crystal  symmetry  case  theory  result
TaNb$_{2}$Mn  Immm  using the HfNb$_{2}$Mn cell parameters  HSE  calculated E$_{gap}$ 0.00 eV
scheelite LuVO$_{4}$  -  (110) biaxial strain, ε = -0.5%  GGA-PBEsol  lowest zone-center optical phonon frequency (negative if imaginary) 111.5 cm^-1; mean high-frequency relative permittivity 5.362; polarization-averaged long-wavelength refractive index 2.316
ZrVSe3Te  P3m1  -  r2SCAN+rVV10  E$_{f}$ -1.09 eV/atom
Sr2NiCu  R3m  -  MACE-MPA-0 (machine-learned potential)  bulk modulus B 26 GPa